First-principles data

CaPtGe (space group P2$_1$/c) was studied in r2SCAN meta-GGA, where its unscreened plasma energy of free electrons equals 2.70 eV, its least unscreened plasma energy over polarisations equals 2.08 eV, its lowest plasmon equals 13.71 eV, its plasmonic quality −ε1/ε2 at 633 nm equals 0.05, its sunlight absorbed by an opaque piece equals 47 % and its daylight through a 10 nm film equals 28 %.